Computed values

formula & space group & functional & result & measured \\
\hline
LaRhGe$_2$ & Cmcm, orthorhombic & DFT (r2SCAN) & ρ 7.77 g cm⁻³; cohesive energy per atom 5.21 eV atom⁻¹; density of states at the Fermi energy 0.442 per eV per atom & - \\
K3Na3La4O9 & R3m & DFT (r2SCAN) & ρ 4.43 g cm⁻³; formation energy with respect to competing phases 43 meV per atom; cohesive energy per atom 5.07 eV atom⁻¹ & - \\
CdCl$_2$ & C2/m, monoclinic & r2SCAN+D4 & ρ 3.90 g cm⁻³; formation energy with respect to competing phases 34 meV per atom & CdCl2 (R-3m): density 4.05 g/cm³ (298 K) \\
Ir5Ga4Sn & I4mm & DFT (r2SCAN) & ρ 15.05 g cm⁻³; cohesive energy per atom 5.38 eV atom⁻¹; density of states at the Fermi energy 0.17 per eV per atom & - \\